formula & symmetry & system & method & remark & result \\
\hline
SrCaC2O6 & Pmc2_1 & (001) plane strained biaxially by +1.5% & r²SCAN+D4 & - & mean electron effective mass 1.10 electron masses \\
O1-NiO2 & P-3m1 & +0.75% biaxial strain in the (0001) plane & PBE+D3(BJ) & doubtful & lattice constant c 4.358 Å \\
ThAl4C4 & I4/m & - & r²SCAN+SOC & doubtful: it includes the strain energy of another functional's geometry & formation energy -0.39 eV per atom \\
CaSrSn2O6 & P4/mmm & at 6 GPa & AM05 & - & volume 13.0 Å³ per atom \\